First-principles data

| compound | symmetry | method | hyperbolic bandwidth [eV] | chroma in the L*a*b* color space | CIELAB L* | a* value | CIELAB b* | flat-surface solar absorptance [%] |
|---|---|---|---|---|---|---|---|---|
| Ta3O2 | Aem2 | r2SCAN+rVV10 | 0.00 | 5 | 76 | 0.00 | 5 | 52 |